First-principles data

r²SCAN+rVV10 run on P21/c La2Si2O7(001) on Pnma CsPbBr3(010) finished: work of separation = 0.956 J/m², shortest distance across = 2.31 Å, interface dipole = -0.841 eV
HSE06+SOC run on In0.625Ga0.375As0.9375P0.0625/InP on InP(001) finished: electron barrier from the first layer into the second = 0.355 eV, hole barrier from the first layer into the second = 0.434 eV, computed first layer's gap = 0.595 eV, computed second layer's gap = 1.38 eV
r²SCAN+rVV10 run on rhombohedral InBO₃(10-14) with a t-HfO₂(001) overlayer finished: work of separation = 1.24 J/m², shortest distance across = 2.07 Å, interface dipole = -0.0322 eV
r²SCAN run on Gd₃Si₅ contact on Si(110) finished: interface energy = 0.973 J/m²
r²SCAN+rVV10 run on ZrSSe on WSSe finished: binding energy = 15.8 meV/Å², spacing = 3.51 Å, interface dipole = 0.112 eV
r²SCAN+rVV10 run on hexagonal WSe₂(0001) with a rhombohedral NiCl₂(0001) overlayer finished: work of separation = 0.315 J/m², shortest distance across = 3.75 Å, interface dipole = 0.000453 eV
HSE06+SOC run on In₀.₁₈₇₅Ga₀.₈₁₂₅As₀.₆₈₇₅Sb₀.₃₁₂₅/Al₀.₆₂₅Ga₀.₃₇₅As₀.₆₂₅Sb₀.₃₇₅ heterojunction on a (001) InP substrate finished: electron barrier from the first layer into the second = 0.706 eV, hole barrier from the first layer into the second = 0.265 eV, computed first layer's gap = 0.569 eV, computed second layer's gap = 1.54 eV
r²SCAN+rVV10 run on cubic SiC₂N₄(100) with a B1 MgO(100) overlayer finished: shortest distance across = 1.67 Å, interface dipole = -3.57 eV
dielectric-dependent PBE0 run on amorphous B2Si2O7 on GaN (remark: a learned potential made the glass) finished: computed insulator gap = 10.4 eV
r²SCAN+rVV10 run on orthorhombic Sr₂PdO₃(001) with a tetragonal LaOBr(001) overlayer finished: work of separation = 0.357 J/m², shortest distance across = 3.18 Å, interface dipole = 0.218 eV
r²SCAN with HSE06 band edges run on MoN on CdSe(10-10) (remark: this method failed a lab check: a barrier's change between two contacts on one III–V crystal; this method failed a lab check: a barrier's change between two nitrides or other such compounds on Si or Ge) finished: electron barrier = 0.113 eV, hole barrier = 1.30 eV
r²SCAN+rVV10 run on cubic CaO(100) with a trigonal Co₂AlSi₂(0001) overlayer, lattice match 2 finished: shortest distance across = 1.82 Å, interface dipole = 3.66 eV